First-principles data

[WC] AgNi2VS4 (P-42m, tetragonal): magnetic moment = 0.21 μ_B/atom
[optB88-vdW] Ru5CoNi2 (I4/mmm, tetragonal), at 4 GPa: magnetic moment = 0.21 μ_B/atom
[DFT (r2SCAN)] Y2MnIr4As3 (P-4m2) (remark: not the ground state): magnetic moment = 0.36 μ_B/atom
[r2SCAN+D3(BJ)] SmS2 (P21/c): magnetic moment = 1.72 μ_B/atom
[hybrid DFT (HSE06)] Co (P4132): magnetic moment = 1.90 μ_B/atom [observed: Co (hcp, P63/mmc): saturation moment per atom = 1.715 μB (0 K)]
[DFT (PBEsol)] Co6Al2BC (R-3m, rhombohedral): magnetic moment = 0.09 μ_B/atom
[DFT-LDA] W2Fe3As (P63/mmc): magnetic moment = 0.48 μ_B/atom
[OFR2] RbTiBr3 (P63/mmc), -2.4% biaxial strain in the (11-20) plane, other dimensions held (remark: doubtful: the k-mesh, or the interpolation on it, may be too coarse): magnetic moment = 0.28 μ_B/atom
[DFT (r2SCAN)] BaGd2Se3 (C2/m, monoclinic): magnetic moment = 0.00 μ_B/atom
[PBEsol+SOC] CsVCl3 (P63/mmc): magnetic moment = 0.48 μ_B/atom
[DFT (PBEsol)] PtNi4 (I4/mmm, tetragonal), FM state: magnetic moment = 0.54 μ_B/atom
[DFT (r2SCAN)] CaMn3SiGe3O12 (R-3, rhombohedral) (remark: not the ground state): magnetic moment = 0.75 μ_B/atom
[hybrid DFT (HSE06)] RbFeGaF6 (P312, trigonal), shear strain of +1.2% between the [0001] and [1-100] directions: magnetic moment = 0.44 μ_B/atom
[DFT-LDA] Ti3Cr2C2N3 (I4mm, tetragonal): magnetic moment = 0.28 μ_B/atom
[MS-B86bl] MnIrCoAl (P4/nmm, tetragonal), under uniaxial strain of +0.8% in the [001] direction: magnetic moment = 1.08 μ_B/atom
[DFT (r2SCAN)] V4IrNi3 (R-3m, rhombohedral) (remark: doubtful): magnetic moment = 0.30 μ_B/atom